Calculated properties

- H2O adsorbed on Ru(10-15) precovered with 1.8 (Cp) per nm², 1.69 nm² cell: optB88-vdW//rev-vdW-DF2 (remark: the same calculation in rev-vdW-DF2 missed its lab check on clean surfaces; the clean surface's cell may differ in width) adsorption energy relative to that on the clean surface (positive = destabilized) 0.14 eV